Calculated properties

Within GGA-PBEsol, Pd<sub>4</sub>Te (space group Fdd2, no. 43) is found to have a N(E) within ~0.4 eV of E<sub>F</sub> of 0.697 states/eV per atom.

Within DFT-LDA, a neutral Zn vacancy defect (VZn) in a sheet of ZnBr<sub>2</sub> (supercell of 36 atoms) is found to have an E<sub>vac</sub> − E<sub>CBM</sub> of 5.8 eV.

Ti<sub>5</sub>Al<sub>2</sub>N<sub>3</sub> (space group R-3m, no. 166) was studied in HSE12, where its N(E) within ~0.4 eV of E<sub>F</sub> equals 0.324 states/eV per atom.

Within r2SCAN meta-GGA, Cs<sub>2</sub>Pt<sub>2</sub>NiSe<sub>4</sub> (110) (space group Fmmm, no. 69) (5.7 Å thick film) is found to have a specific surface energy of 0.7 J/m2.

Within HSE06 hybrid DFT, the (110) surface of KO (space group Cmce) (9.6 Å film) is found to have a calculated bandgap energy of 2.4 eV.

Within MVS, Nb<sub>2</sub>Si (100) (space group I4/mcm, no. 140) (9.2 Å thick film) is found to have a calculated bandgap energy of 0.0 eV.

Within HISS, the (100) surface of Fr2HgF2Cl2 (space group I4/mmm) (9.9 Å film) is found to have an ionization potential of 7.0 eV.

Within GGA-PBEsol, Ti5NbC3N3 (space group P3m1) is found to have a N(E) within ~0.4 eV of E<sub>F</sub> of 0.336 states/eV per atom.

The (100) surface of MoCr3Rh4 (space group I4/mmm) (3.7 Å film) was studied in r2SCAN meta-GGA (remark: not the ground state; doubtful), where its N(E) within ~0.2 eV of E<sub>F</sub> equals 1.379 states/eV per atom and its highest spin magnetic moment among all atomic sites equals 3.357 μ_B.

3R-AgNiO2 (space group R-3m) was studied in r2SCAN meta-GGA, where its ρ<sub>calc</sub> equals 7.282 g/cm3, its nearest-neighbor distance averaged over all atoms equals 1.983 Å and its average distance d<sub>avg</sub> from Ag to the 2 nearest atoms equals 2.077 Å.

Pd<sub>3</sub>Sn<sub>4</sub> (10-11) (space group R-3m, no. 166) (11.0 Å thick film) was studied in r2SCAN meta-GGA, where its N(E) within ~0.2 eV of E<sub>F</sub> equals 0.409 states/eV per atom.

Within HISS+SOC, Cs<sub>3</sub>H<sub>2</sub>F (space group Immm, no. 71) is found to have a calculated minimum direct band gap of 4.204 eV and a harmonic mean of the directional hole effective masses of 1.224 m_0.

A nanosheet of In<sub>2</sub>S<sub>3</sub> (space group Pbam, no. 55) (number of layers: 2) was studied in mTASK, where its E<sub>vac</sub> − E<sub>CBM</sub> equals 3.7 eV.

RuCoNi (100) (space group C2/m, no. 12) (20.9 Å thick film) was studied in r2SCAN+rVV10, where its N(E) within ~0.2 eV of E<sub>F</sub> equals 1.153 states/eV per atom, its DOS spin polarization near E<sub>F</sub> equals -8.44 % and its highest spin magnetic moment among all atomic sites equals 2.054 μ_B.

The (100) surface of NbSiSb (space group P4/nmm) (5.4 Å film) was studied in r2SCAN meta-GGA, where its specific surface energy equals 1.8 J/m2.

Within HSE06 hybrid DFT, Sn<sub>4</sub>Ge<sub>6</sub>SiC (space group Cm, no. 8) is found to have a N(E) within ~0.4 eV of E<sub>F</sub> of 0.060 states/eV per atom and a ΔH<sub>mix</sub> relative to Sn<sub>2</sub>Ge<sub>3</sub>C (Imm2) and Sn<sub>2</sub>Ge<sub>3</sub>Si (Imm2) of 8.867 meV atom⁻¹.

Within r2SCAN meta-GGA, the (001) surface of CaSn2Te3 (space group Immm) (13.4 Å film) is found to have a specific surface energy of 0.4 J/m2.

MgIrGe (space group P-62m, no. 189) was studied in GGA-PBEsol, where its frequency of the lowest Γ-point optical mode (negative values denote imaginary frequencies) equals 87.36 cm⁻¹.

Neutral antisite Si on the Ge sublattice (SiGe) (site 6 of 7) in Sn<sub>8</sub>Ge<sub>7</sub>Si (space group P3m1, no. 156) (48-atom supercell, referenced to the pure elements) was studied in SevenNet-0 (machine-learned potential), where its formation enthalpy equals 0.1 eV.

Mg<sub>5</sub>PtZn<sub>4</sub> (space group P4/mmm, no. 123) was studied in r2SCAN meta-GGA, where its lattice parameter a equals 3.186 Å and its c equals 16.65 Å.

Within GGA-PBEsol, SrCaAuN (space group Cmcm, no. 63) is found to have a formation energy of -0.8 eV/atom.

MoRhPt (110) (space group I4mm, no. 107) (9.7 Å thick film) was studied in DFT-LDA, where its N(E) within ~0.2 eV of E<sub>F</sub> equals 1.096 states/eV per atom.

Within GGA-PBEsol, the (100) surface of Cr3Al4 (space group I4/mmm) (6.0 Å film) (remark: doubtful: the cells may be in different spin or electronic states, so their differences needn't come from the stated change) is found to have a magnetic moment of 0.4 μB per atom.

CaAg<sub>2</sub>Ga (space group R-3m, no. 166) was studied in GGA-PBEsol, where its Debye temperature (elastic) equals 230.0 K.

MnNi<sub>2</sub> (001) (space group I4<sub>1</sub>/amd, no. 141) (16.2 Å thick film) was studied in HSE06 hybrid DFT, where its magnetic moment equals 1.8 μB per atom.

Within PET-OMAD-S (machine-learned potential), a Sb atom occupying a Te lattice site (SbTe) (site 6 of 7) in Nb<sub>2</sub>W<sub>2</sub>SeTe<sub>7</sub> (space group P3m1, no. 156) (1 out of 21) (remark: doubtful: it includes the strain energy of another functional's geometry) is found to have a substitutional energy of 1.1 eV.

Within GGA-PBEsol, the neutral Ti self-interstitial (Ti<sub>i</sub>) in Ti<sub>2</sub>ZnO (space group P2<sub>1</sub>/m, no. 11) (supercell of 32 atoms) is found to have a N(E) within ~0.4 eV of E<sub>F</sub> of 0.656 states/eV per atom.

Ba<sub>2</sub>Se<sub>3</sub> (110) (space group I4<sub>1</sub>md, no. 109) (10.7 Å thick film) was studied in HSE06 hybrid DFT, where its ionization potential equals 5.2 eV.

MgRhNiIn (space group F-43m, no. 216) was studied in r2SCAN meta-GGA, where its lattice parameter a equals 6.219 Å, its ρ<sub>calc</sub> equals 8.306 g/cm3, its nearest-neighbor distance averaged over all atoms equals 2.693 Å and its minimum nearest-neighbour distance equals 2.693 Å.

CaPd<sub>2</sub>GeSi (space group I4mm, no. 107) was studied in BLYP, where its N(E) within ~0.4 eV of E<sub>F</sub> equals 0.519 states/eV per atom.

A Sb atom occupying a Te lattice site (SbTe) (site 4 of 5) in MgCd<sub>4</sub>Te<sub>5</sub> (space group R3m, no. 160) (1 out of 20) was studied in r2SCAN meta-GGA, where its lattice parameter a equals 4.612 Å, its c equals 56.87 Å, its mean distance between the dopant and its 4 nearest neighbours equals 2.796 Å and its relative change in volume per atom equals -0.130 %.

Within r2SCAN meta-GGA, La<sub>2</sub>NiAgZn (010) (space group P2<sub>1</sub>/m, no. 11) (6.7 Å thick film) is found to have a nearest-neighbor distance averaged over all atoms of 2.637 Å, a slab thickness between the outermost nuclei of 4.444 Å and a minimum nearest-neighbour distance of 2.367 Å.